{"formula": "ferroelectric o-phase (Pca21) Hf0.5Zr0.5O2 (001) layer between two grounded W (110) contacts", "case": "8 cation planes thick, ordered alloy, bcc W strained to fit the film, abrupt single-domain model, polarization counted from cubic fluorite, with Mo in place of all the outermost cations and 1 O added for each outermost cation at its top interface, polarized away from the top interface", "xc": "RPBE on r²SCAN+rVV10 geometries", "remark": "not checked against measurements; sensitive to spin", "out-of-plane electric field in the film (negative if it opposes the polarization) [MV/cm]": -0.9}